La₂CaS₂F₄ in #139 | r2SCAN meta-GGA | electron band mass: 0.59 m_0
C₁₅H₂₁N₂P in #2 | r²SCAN+rVV10 | electron band mass: 5.70 m_0
Gd3Bi5O12 in I-43m | r2SCAN meta-GGA | electron band mass: 2.40 m_0
InScCaCl₆ in #163 | r²SCAN+rVV10 | electron band mass: 3.10 m_0
Zr₄YLa₃O₁₄ in #166 | r2SCAN meta-GGA | electron band mass: 1.00 m_0
YRbCs₂Cl₆ in #59 | r²SCAN+rVV10 | electron band mass: 0.75 m_0
Zr₃MnRb₂O₈ in #160 | r²SCAN+U | electron band mass: 2.20 m_0
Ni2CoBr6 in C2/m | r²SCAN+U+rVV10 | electron band mass: 9.30 m_0
Eu₃B₂O₆ in #15 | r2SCAN meta-GGA | electron band mass: 0.72 m_0
CuRhSnSe4 in Imma | r2SCAN meta-GGA | electron band mass: 0.37 m_0
SnAg₂TeS₂ in #36 | r²SCAN+rVV10 | electron band mass: 0.11 m_0
4H-SnS₂ in #186 | r²SCAN+rVV10 | electron band mass: 0.42 m_0